A15 Nb3Si (Pm-3n), (310) surface; PBEsol; surface energy 2.43 J/m2
BiZrO4 (P-1); r2SCAN; formation energy -2.38 eV/atom